Task: estimate the GGA-PBEsol result for Mg₃Cu₅ (space group C222, no. 21) (-2% uniaxial strain along [001]).
Answer: density of states within about 0.2 eV of the Fermi level 0.305 states/eV per atom, energy relative to the unstrained cell 1.838 meV/atom and uniaxial stress, positive in tension -2.221 GPa

Q: What does GGA-PBEsol give for rock salt zinc telluride?
A: The density of states within about 0.2 eV of the Fermi level is 0.496 states/eV per atom, the mean Fermi velocity is 6.731 10⁵ m/s and the energy relative to the P63mc (form 1) structure is 228.3 meV/atom.

Q: What does GGA-PBE give for rock-salt YSe (space group Fm-3m)?
A: The density of states within about 0.2 eV of the Fermi level is 0.522 states/eV per atom, the mean Fermi velocity is 8.096 10⁵ m/s, the shear modulus (Hill average) is 30.25 GPa, the Young's modulus (Hill average) is 80.45 GPa, the elastic constant C11 is 191.1 GPa and the elastic constant C12 is 22.67 GPa.

Q: What does GGA-PBEsol give for L12 PtNi₃ (space group Pm3̄m, no. 221) (on the lattice of PtCu3) (remark: doubtful)?
A: The density of states within about 0.2 eV of the Fermi level is 1.757 states/eV per atom and the mean Fermi velocity is 2.238 10⁵ m/s.

Task: estimate the GGA-PBE result for vanadia (space group I4/mmm, no. 139) (at 4 GPa).
Answer: density of states within about 0.2 eV of the Fermi level 0.296 states/eV per atom

Task: estimate the GGA-PBE result for HfCoNiSi₂ (space group I4̄m2, no. 119) (+1.5% biaxial strain in the (100) plane, other dimensions held).
Answer: density of states within about 0.2 eV of the Fermi level 0.533 states/eV per atom, spin polarisation near the Fermi level 7.29 % and largest spin moment on one atom 0.598 μB

Q: What does r²SCAN give for C54-titanium disilicide (+3% biaxial strain in the (001) plane)?
A: The density of states within about 0.2 eV of the Fermi level is 0.342 states/eV per atom, the energy relative to the unstrained cell is 22.30 meV/atom and the mean in-plane stress, positive in tension is 8.299 GPa.

Q: What does r²SCAN give for CaFe₂P₂ (space group I4/mmm, no. 139)?
A: The density of states within about 0.2 eV of the Fermi level is 0.365 states/eV per atom.

Task: estimate the GGA-PBE result for Co₅Pd₃ (space group P6̄m2, no. 187).
Answer: density of states within about 0.2 eV of the Fermi level 1.084 states/eV per atom, spin polarisation near the Fermi level -57.44 % and largest spin moment on one atom 1.855 μB

Task: estimate the WC result for TiCr2Ga6 (space group C222).
Answer: density of states within about 0.2 eV of the Fermi level 0.911 states/eV per atom, spin polarisation near the Fermi level -33.25 % and largest spin moment on one atom 2.446 μB

Task: estimate the GGA-PBEsol result for Ag₅In₄Sn (space group Cm, no. 8) (-2% biaxial strain in the (010) plane).
Answer: density of states within about 0.2 eV of the Fermi level 0.332 states/eV per atom and mean in-plane stress, positive in tension -0.865 GPa

Q: What does RPBE give for GePb3C3Sn (space group Pm) (+2% biaxial strain in the (100) plane)?
A: The density of states within about 0.2 eV of the Fermi level is 0.179 states/eV per atom.

Q: What does r²SCAN give for In2GaTe2Se (space group Immm) (at 3 GPa)?
A: The density of states within about 0.2 eV of the Fermi level is 0.327 states/eV per atom.

Q: What does r²SCAN give for PtNi3Al4 (space group P4/mmm) (+3.6% shear strain between [001] and [110])?
A: The density of states within about 0.2 eV of the Fermi level is 0.394 states/eV per atom, the energy relative to the unstrained cell is 5.535 meV/atom and the shear stress is 4.152 GPa.

Task: estimate the LDA result for BaHg₂P₂ (space group P3̄m1, no. 164).
Answer: density of states within about 0.2 eV of the Fermi level 0.065 states/eV per atom

Q: What does LDA (VWN) give for RhAl₃ (space group R3̄m, no. 166)?
A: The density of states within about 0.2 eV of the Fermi level is 0.452 states/eV per atom and the mean Fermi velocity is 5.964 10⁵ m/s.

Q: What does GGA-PBEsol give for CuAl₃ (space group C2/m, no. 12)?
A: The density of states within about 0.2 eV of the Fermi level is 0.348 states/eV per atom.

Q: What does GGA-PBEsol give for La2Ti2O5S (space group P4/mmm)?
A: The density of states within about 0.2 eV of the Fermi level is 0.368 states/eV per atom.

Task: estimate the GGA-PBE result for AlB2-type HfB2 (space group P6/mmm) (at 16 GPa).
Answer: density of states within about 0.2 eV of the Fermi level 0.095 states/eV per atom

Task: estimate the r²SCAN result for Y₂MnFeO₆ (space group P6̄m2, no. 187) (remark: not the ground state).
Answer: density of states within about 0.2 eV of the Fermi level 0.076 states/eV per atom, spin polarisation near the Fermi level -13.44 % and largest spin moment on one atom 3.725 μB

Task: estimate the GGA-PBE result for ZrMoN₂ (space group R3̄m, no. 166).
Answer: density of states within about 0.2 eV of the Fermi level 0.550 states/eV per atom

Q: What does LDA give for CoAuSb₄ (space group C2/m, no. 12) (on the lattice of CoAuBi4)?
A: The density of states within about 0.2 eV of the Fermi level is 0.640 states/eV per atom.

Q: What does r²SCAN give for TiGeSi (space group Fdd2, no. 43) (+0.8% biaxial strain in the (001) plane)?
A: The density of states within about 0.2 eV of the Fermi level is 0.343 states/eV per atom.

Task: estimate the r²SCAN result for elemental silicon (space group Pm3̄m, no. 221).
Answer: density of states within about 0.2 eV of the Fermi level 0.403 states/eV per atom and mean Fermi velocity 13.75 10⁵ m/s

Task: estimate the r²SCAN result for TaAlN2 (space group P-3m1).
Answer: density of states within about 0.2 eV of the Fermi level 0.201 states/eV per atom and mean Fermi velocity 5.432 10⁵ m/s

Task: estimate the GGA-PBE result for Li₃Ag (space group Fm3̄m, no. 225).
Answer: density of states within about 0.2 eV of the Fermi level 0.375 states/eV per atom, mean Fermi velocity 7.606 10⁵ m/s, shear modulus (Hill average) 7.77 GPa, Young's modulus (Hill average) 21.22 GPa, elastic constant C11 27.83 GPa and elastic constant C12 25.24 GPa

Q: What does GGA-PBEsol give for IrNiCuAl (space group P4mm, no. 99)?
A: The density of states within about 0.2 eV of the Fermi level is 0.665 states/eV per atom and the mean Fermi velocity is 3.181 10⁵ m/s.

Q: What does GGA-PBE give for In₃NPAs (space group P3m1, no. 156) (+1.5% uniaxial strain along [0001], other dimensions held)?
A: The density of states within about 0.2 eV of the Fermi level is 0.133 states/eV per atom, the energy relative to the unstrained cell is 1.819 meV/atom and the uniaxial stress, positive in tension is 1.855 GPa.

Q: What does GGA-PBEsol give for Ag₃CuCo₂Sn₂ (space group P4̄m2, no. 115)?
A: The density of states within about 0.2 eV of the Fermi level is 0.680 states/eV per atom, the spin polarisation near the Fermi level is -32.21 % and the largest spin moment on one atom is 0.998 μB.

Q: What does LDA give for TiMo (space group C2/m, no. 12) (+2.25% uniaxial strain along [001])?
A: The density of states within about 0.2 eV of the Fermi level is 1.336 states/eV per atom, the energy relative to the unstrained cell is 3.360 meV/atom and the uniaxial stress, positive in tension is 3.583 GPa.

Task: estimate the GGA-PBEsol result for GaBNSb (space group R3m) (at 6 GPa).
Answer: density of states within about 0.2 eV of the Fermi level 0.142 states/eV per atom

Q: What does LDA give for Sn₂Si₃ (space group Imm2, no. 44) (+1% biaxial strain in the (100) plane, other dimensions held)?
A: The density of states within about 0.2 eV of the Fermi level is 0.051 states/eV per atom, the energy relative to the unstrained cell is 2.719 meV/atom and the mean in-plane stress, positive in tension is 1.617 GPa.